| Formula | Symmetry | Functional | Calculated energy gap [eV] |
|---|---|---|---|
| PbTa2O6 | P-31m | HSE06 hybrid DFT | 4.00 |
| Fr2Cu3O4 | R-3m | r2SCAN meta-GGA | 1.26 |